Computed values

formula, space group, case, theory, remark, result, lab value
PtZrTiS6, -, "isolated sheet, biaxial in-plane strain ε = +0.75%", RPBE, -, mean electron effective mass 1.31 m_e, -
La2FeAlO6, Fm-3m, -, PET-OMat-S (machine-learned potential), not the ground state, lowest optical phonon at the zone centre (negative if imaginary) -158.6 cm⁻¹, -
LuRh3C, #221, -, GGA-PBEsol, without LO-TO splitting, highest zone-center phonon frequency 397 cm-1, -
cubic CsHgCl3, #221, -, SCAN, -, bulk modulus 35 GPa, -
Ti4Cr2AlSn, #166, -, r²SCAN, -, calculated band gap 0.0 eV, -
Pb4S3Se, R-3m, -1.6% uniaxial strain along [0001], GGA-PBE, -, lattice constant a 4.308 Å; lattice constant c 41.32 Å; density 7.532 g/cm³; mean distance to the nearest neighbour 3.015 Å; shortest distance from S to its first shell of neighbours 3.004 Å; longest distance from S to its first shell of neighbours 3.007 Å, -
Ir11Ni, #187, -, LDA (VWN), -, calculated band gap 0.0 eV, -
ordered In0.25Ga0.75As0.5Sb0.5, #6, biaxially strained by -1% in the (001) plane, GGA-PBE, doubtful, density of states within about 0.2 eV of the Fermi level 0.072 states/eV per atom, -
Pd3P2S8, #164, -1.5% [1-100] uniaxial strain, GLLB-SC, -, mean electron effective mass 1.13 m_e, -
K2MoO4, #227, -, GGA-PBEsol, -, density 3.262 g/cm³; mean distance to the nearest neighbour 2.042 Å; lattice constant a 9.899 Å; mean distance from the K site to its 6 nearest neighbours 2.702 Å, "K2MoO4 (monoclinic, C2/m): density = 3.105 g/cm³ (X-ray powder diffraction)"
Sr2TiSnO6, #225, biaxially strained by -1% in the (001) plane, GGA-PBEsol, -, density 5.845 g/cm³; mean distance to the nearest neighbour 2.111 Å; shortest distance from Ti to its first shell of neighbours 1.922 Å; longest distance from Ti to its first shell of neighbours 1.956 Å; strain normal to the (001) plane 0.622 %, -
La2AsF2Cl, #99, -, GGA-PBE, without LO-TO splitting, highest zone-center phonon frequency 286 cm-1, -
ScNbSe4, #187, -, PBE+D3(BJ), -, formation energy -0.9 eV/atom, -
HgZn2Sn, #216, pressure: 2 GPa, PET-OMat-S (machine-learned potential), -, volume 21 Å³/atom, -
CoCr2O5, #4, -, PBE+U, -, lattice constant a 5.497 Å; lattice constant b 5.017 Å; lattice constant c 7.082 Å; β of the conventional cell 106.8 °, -
PtNiGeSi, #99, -, rSCAN, doubtful: it includes the strain energy of another functional's geometry, formation energy -0.3 eV/atom, -